Calculated properties

Compound  Case  Method  Remark  Result
oxygen vacancy in amorphous In–Zn–O (In:Zn = 5:1)  EF at CBM, ½O2 as reference state, 174-atom structure no. 7  HISS  a learned potential made the glass; not checked against measurements; the highest saddle's energy is only estimated; corrected for the glass's own relaxation  combined formation (lowest) and long-range migration energy, E_f + Eb, in the +2 charge state 2.79 eV
CuAu-ordered Ga0.5Al0.5As  Te_As center, ordered alloy, under the most favorable growth conditions for the defect, Δμ_Te = -0.34 eV and Δμ_As = -0.36 eV relative to the elemental phases  r²SCAN with HSE06 band edges + a hydrogenic model with r²SCAN's band mass  not converged with the cell's size; not checked against measurements  charge-state 0 formation energy (EF at the VB maximum) 1.40 eV
aqueous cleavage of the Hf-O bond of Hf(OH)3-OTi(OH)3 (a cluster model of doped or mixed HfO2) by HF2⁻  3 additional explicit water molecules, 1 M etchant, alternative to the lowest pathway found, incoming group binds to the metal first  PBE0-D3(BJ)/SMD//B3LYP-D4  this method missed its lab check; the vibrations don't confirm a saddle; the metal has fewer neighbors than in many solids, so may react far more easily than its film; the metal may hold too few waters; ωB97M-V's barriers on metals are below measured ones; forms with a further bridge, which can be much lower, were left out  maximum Gibbs energy rise from the reactants or any minimum to a later transition state at 25 °C 73.8 kJ mol⁻¹
an isolated pair of neutral S and Zn atoms  lowest electronic state found, relative to the separate atoms  scalar-relativistic MP2  not checked against measurements  interatomic potential at 1.1 Å 40.10 eV; interatomic potential at 1.2 Å 25.23 eV; interatomic potential at 1.3 Å 15.33 eV; interatomic potential at 1.4 Å 8.737 eV; interatomic potential at 1.5 Å 4.420 eV; interatomic potential at 1.6 Å 1.673 eV
otherwise H-covered Si(001)-2×1, with one Sn atom just under the site  reaction Cl* + H* → HCl(g) (recombinative desorption) at the two atoms of one dimer (Si-Cl and Si-H), 2.36 nm² cell  RPBE//r²SCAN+rVV10  r2SCAN+rVV10 missed its lab check on barriers; no saddle was found  reaction barrier 2.39 eV
O-deficient site (V_O) with 2 F added, close to the a-HfO2/a-InGaZnO4 interface  distance from interface 1 into the amorphous HfO2: 0.0 Å  HISS  one site in one model; includes a wider rearrangement of the stack; a lower structure may be missing; not checked against measurements  E_reaction (passivation, F2 reservoir) at EF = E_midgap of amorphous InGaZnO4, negative for exothermic -4.56 eV; energy of the passivation reaction with 2 HF that releases H2 (negative = exothermic), EF at midgap of amorphous InGaZnO4 1.52 eV
isolated system of one neutral boron atom and one neutral oxygen atom  lowest of the calculated electronic states  scalar-relativistic r²SCAN  -  E(HOMO) at a distance of 0.6 Å -5.71 eV; E(HOMO) at a distance of 0.7 Å -7.36 eV; E(HOMO) at a distance of 0.8 Å -7.87 eV; E(HOMO) at a distance of 0.9 Å -8.22 eV; E(HOMO) at a distance of 1 Å -8.49 eV
nitrogen on the oxygen site with added hydrogen near the interface of a-HfO2 on a-InGaZn4O7  distance from interface 1 into the amorphous InGaZn4O7: 6.7 Å  HISS  one site in one model; the passivant doesn't stay bonded at the defect; includes a wider rearrangement of the stack; its depth differs with its charge; the same calculation in HSE06 missed its lab check  +4/+3 CTL referenced to the VBM of amorphous InGaZn4O7 1.69 eV; +3/0 CTL referenced to the VBM of amorphous InGaZn4O7 1.96 eV